Q: What does r2SCAN meta-GGA give for La3Ru2Sn3 in C2/m, no. 12?
A: The cell volume per atom is 26.1 Å^3/atom.

Task: estimate the r2SCAN meta-GGA result for LiCuZnSiS4 in P-421m, no. 113.
Answer: cell volume per atom 18.6 Å^3/atom

Task: estimate the r2SCAN meta-GGA result for Co3Ir in C2/m, no. 12.
Answer: cell volume per atom 11.9 Å^3/atom

Q: What does r2SCAN+U give for V2SiO5 in Fddd?
A: The cell volume per atom is 11.2 Å^3/atom.

Task: estimate the r2SCAN meta-GGA result for Cd2InO2(BO3) in Pbam, no. 55.
Answer: cell volume per atom 12.3 Å^3/atom

Task: estimate the r2SCAN meta-GGA result for Sc3ZrN in R3m.
Answer: cell volume per atom 19.1 Å^3/atom

Q: What does r2SCAN+rVV10 give for NaLiBiSbSe4 in P2/m, no. 10?
A: The cell volume per atom is 24.6 Å^3/atom.

Q: What does r2SCAN meta-GGA give for Hf2Pt2AlSb in P-4m2, no. 115?
A: The cell volume per atom is 20.4 Å^3/atom.

Task: estimate the r2SCAN+rVV10 result for GdSnI8O23F in P1.
Answer: cell volume per atom 16.1 Å^3/atom

Q: What does r2SCAN meta-GGA give for Be8Hf9N18 in Cm, no. 8?
A: The cell volume per atom is 11.0 Å^3/atom.

Task: estimate the r2SCAN meta-GGA result for Na3Li8Ti19WB48 in P6/mmm, no. 191.
Answer: cell volume per atom 10.2 Å^3/atom

Task: estimate the r2SCAN+rVV10 result for YAg5Te4 in P2/c, no. 13.
Answer: cell volume per atom 25.8 Å^3/atom

Task: estimate the r2SCAN meta-GGA result for ScMo3 in Fm-3m, no. 225.
Answer: cell volume per atom 16.4 Å^3/atom

Q: What does DFT-LDA give for La2Os3Rh in P63/mmc, no. 194?
A: The cell volume per atom is 18.4 Å^3/atom.

Q: What does r2SCAN meta-GGA give for LiNi16Ge15 in Pm?
A: The cell volume per atom is 13.2 Å^3/atom.

Task: estimate the r2SCAN+rVV10 result for CdGe11Se12 in Pmc21.
Answer: cell volume per atom 23.9 Å^3/atom

Task: estimate the r2SCAN meta-GGA result for LiLaCo26Ni14Al4B12 in R3m, no. 160.
Answer: cell volume per atom 9.9 Å^3/atom

Task: estimate the r2SCAN meta-GGA result for Mn3MoN4 in I-42m, no. 121.
Answer: cell volume per atom 12.3 Å^3/atom

Task: estimate the r2SCAN+rVV10 result for SbSe2 in Cmc21, no. 36.
Answer: cell volume per atom 27.6 Å^3/atom

Q: What does r2SCAN+rVV10 give for LiMg4S4Cl in I4/mmm, no. 139?
A: The cell volume per atom is 17.3 Å^3/atom.

Task: estimate the r2SCAN meta-GGA result for GeIrO4 in P2/m, no. 10.
Answer: cell volume per atom 11.7 Å^3/atom

Q: What does r2SCAN meta-GGA give for Y3BiN2 in Immm, no. 71?
A: The cell volume per atom is 20.5 Å^3/atom.

Task: estimate the r2SCAN+rVV10 result for Li2Cd3SnP4 in I-42m, no. 121.
Answer: cell volume per atom 21.3 Å^3/atom

Task: estimate the r2SCAN meta-GGA result for Ti9Nb9Zn17Ga37 in Cmmm, no. 65 (no spin).
Answer: cell volume per atom 15.2 Å^3/atom